The band of the rock of CH3 bonded to C (mixed with the rock of CH2 bonded to C and O; the 3rd highest in wavenumber of 3 such; one mode per cell) at the reacting site after the step O-H* + SiMe3(OEt) → O-SiMe2(OEt)* + CH4 on amorphous SiO2 with a surface OH density of 4.1 nm⁻² (computational cell 1.5 nm² in area) was studied in rev-vdW-DF2 (remark: not checked against measurements; one small patch, and a learned potential made the glass; the product may have lower forms), where its infrared intensity (per cell, field normal to the surface) equals 0.5 km/mol.